According to LAK on r²SCAN geometries, a Ga atom (bonded to 5 O; 3.78 Å from the defect) at interstitial H (charge -1; as H on metal; nearest metals Ga at 1.6 Å, Zn at 2.0 Å, Ga at 2.6 Å, Zn at 3.1 Å and In at 3.2 Å) in underdense amorphous InGaZnO4 of density 5.53 g/cm³ (remark: such values missed their lab check; a learned potential made the glass; usually not the lowest form at this charge) has a ⁷¹Ga C_Q of 9.7 MHz.